With r2SCAN ΔSCF on r2SCAN+rVV10 geometries, we obtain for a surface Hf atom (bonded to 5 O and F, and to F of the adsorbate; 3.2 Å below the adsorbate-free surface's top heavy atom) beside reacted F2 (split into 2 × F (on Hf)) on F-terminated amorphous HfO2 (6.7 F nm⁻²) (at a coverage of 0.84/nm²) (remark: its lab check passed, but had no case like this; one small patch, and a learned potential made the glass; the surface is metastable, as it has a lower form; its calibration, in a metal, may not carry over; other products may be lower; less sure for a transition metal in a compound) a BE(Hf 4f7/2) relative to E_vac of the surface prior to adsorption (single-line experimental calibration) of 22.23 eV.